DFT results

DD-r²SCANH run on tetragonal K₂MgCl₂F₂ in I4/mmm, No. 139 finished: energy by which the lowest direct gap exceeds the band gap with the DD-r2SCANH functional = 0.00 eV
r²SCAN run on hexagonal titanium chromium silicide TiCrSi in P6̄2m, No. 189 finished: compression modulus = 145 GPa
r²SCAN run on rhombohedral Rh-Be compound Rh₃Be₄ in R3̄m, No. 166 finished: volume per atom = 10.4 Å^3/atom
PBE run on half-Heusler TbPdBi finished: volume per atom = 25.5 Å^3/atom
rev-vdW-DF2 run on rhombohedral PdGeI₆ in R3̄, No. 148 finished: formation energy per atom = -0.16 eV/atom
r²SCAN+U run on orthorhombic NiSeO₃ in Pnma, No. 62 finished: formation energy per atom = -1.07 eV/atom; vs experiment: NiSeO3 (phase not stated): formation enthalpy = -135.6 kcal/mol (298 K)
r²SCAN run on monoclinic LiMgBO₃ in Cm, No. 8 finished: net magnetic moment μ = 0.00 μB per atom
PBE run on orthorhombic potassium platinum oxide K₂PtO₂ in Immm, No. 71 finished: theoretical band-gap energy = 1.62 eV
r²SCAN+D3 run on triclinic SbSeOF₇ in P1, No. 1 finished: theoretical smallest direct gap = 5.40 eV
PBE run on tetragonal zirconium germanide Zr₃Ge₂ in P4/mbm, No. 127 finished: formation energy per atom = -0.83 eV/atom
PBE run on TiNbCo in Fmmm finished: net magnetic moment μ = 0.00 μB per atom
r²SCAN run on EuIrZn2Sb in I4mm finished: volume per atom = 21.2 Å^3/atom
r²SCAN+rVV10 run on orthorhombic iron sulfide FeS in Imm2, No. 44 finished: max. atomic moment = 3.17 μ_B, magnetic polarization J = 0.00 T, unsigned degree of spin polarisation at EF = 0.0 %, energy by which FM order is favored over the best competing order = -159.3 meV per magnetic atom; vs experiment: FeS (hexagonal): ordered moment = 4 μB (for Fe, neutron diffraction)
r²SCAN run on Gd2HfO5 in Cmcm finished: net magnetic moment μ = 0.00 μB per atom
PBE run on rhombohedral Ag₂Ba₉As₂S₇ in R3̄m, No. 166 finished: crystallographic density Dx = 4.77 g/cc, signed distance to the hull of all other phases (positive above) = 3 meV/atom, cohesive energy (E_coh) = 4.20 eV/atom
r²SCAN run on L10 MnGa finished: G-modulus = 68.7 GPa, Young's modulus E = 168 GPa
r²SCAN run on hexagonal Ta₂V₃B₄P₃ in P6̄m2, No. 187 finished: net magnetic moment μ = 0.00 μB per atom
PBE run on double perovskite Sr₂LuRuO₆ finished: formation energy per atom = -2.45 eV/atom
r²SCAN run on ScTiO3 in R-3 finished: crystallographic density Dx = 4.22 g/cc, signed distance to the hull of all other phases (positive above) = 57 meV/atom, cohesive energy (E_coh) = 6.90 eV/atom
r²SCAN run on trigonal Hf-Mo-Re compound Hf₃MoRe₅ in P3̄m1, No. 164 finished: volume per atom = 17.2 Å^3/atom
r²SCAN+rVV10 run on monoclinic manganese chromium sulfide Mn₃Cr₂S₆ in C2/m, No. 12 finished: theoretical band-gap energy = 0.50 eV
r²SCAN run on rhombohedral ordered Ba₀.₅Ca₀.₅ZrO₃ in R32, No. 155 finished: volume per atom = 14.0 Å^3/atom
r²SCAN run on monoclinic OsAsTe in P2₁/c, No. 14 finished: crystallographic density Dx = 10.83 g/cc, signed distance to the hull of all other phases (positive above) = 143 meV/atom, cohesive energy (E_coh) = 4.55 eV/atom; vs experiment: density = 10.99 g/cm³ (arsenopyrite type, 298 K, X-ray density)
r²SCAN run on tetragonal K-Mg-Pb compound K₂MgPb in P4/nmm, No. 129 finished: volume per atom = 43.9 Å^3/atom